Co1 Cu1 Ni2 (P4mm, tetragonal), biaxial ε∥ = -1%, (001) plane by PBE → atomic volume 11.0 Å^3/atom